DFT results

formula; case; method; remark; ⁶⁷Zn nuclear quadrupole coupling constant C_Q (mean absolute value, 16 sites with Zn in that position) [MHz]; ⁶⁷Zn NMR quadrupolar coupling magnitude abs(C_Q), lowest of 16 Zn sites [MHz]; upper end of the range of ⁶⁷Zn C_Q magnitudes across 16 sites occupied by zinc [MHz]; standard deviation (1σ) of the magnitude of the ⁶⁷Zn quadrupolar coupling constant C_Q over 16 Zn sites [MHz]; size of the quadrupole coupling C_Q of ⁶⁷Zn, mean over the 12 sites where it's bonded to 4 O [MHz]
reduced-density amorphous InGaZnO₄ (ρ = 5.24 g cm⁻³); metal atom (of those within 4 Å) whose 1s level changes most at interstitial H (charge +1); DFT (r2SCAN); "such values missed their lab check; a learned potential made the glass; some sites include a lasting rearrangement of the glass"; 32.1; 13.0; 50.8; 11.1; 26.6